Simulation summary

Calculations on a neutral Sn atom on Ga's site in 2×2 Ga adatom structure of clean GaN(000-1) (1.05 nm² surface cell) with rev-vdW-DF2//r²SCAN+rVV10 (remark: r2SCAN+rVV10 missed its lab check; the polar slab has an unscreened field; the reference has a trapped carrier, so it depends on that one's depth) yield a segregation energy from the sixth atomic layer to an adatom's place (negative if favourable) of -1.53 eV, a segregation energy from the sixth atomic layer to the second atomic layer (negative if favourable) of -0.70 eV and a segregation energy from the sixth atomic layer to the fourth atomic layer (negative if favourable) of -0.24 eV.

With r²SCAN+rVV10, we obtain for a neutral Sb atom on Ge's site in clean Ge(111)-2×2 with adatoms (1.66 nm² cell) (remark: this method missed its lab check) a segregation energy from the sixth atomic layer to an adatom's place (negative if favourable) of -1.09 eV, a segregation energy from the sixth atomic layer to the top atomic layer (a site that bears an adatom) (negative if favourable) of -0.93 eV, a segregation energy from the sixth atomic layer to the top atomic layer (a threefold site) (negative if favourable) of -1.16 eV and a segregation energy from the sixth atomic layer to the third atomic layer (negative if favourable) of -0.32 eV.